Compound; Case; Functional; Mo 3d5/2 core-electron binding energy (CEBE) from EF on a scale anchored to one measured line [eV]; Binding energy offset of the molybdenum 3d5/2 photoemission peak from the substrate's own peak [eV]
p(2×1)-O/Mo(110) (0.5 ML, threefold hollow); "surface Mo atom (bonded to 2 O and 10 Mo, and to O of the adsorbate; 1.1 Å below the adsorbate-free surface's top heavy atom) beside intact adsorbed CO2, adsorbed at an areal density of 0.89/nm²"; RPBE ΔSCF on r2SCAN+rVV10 geometries; 228.40; 0.50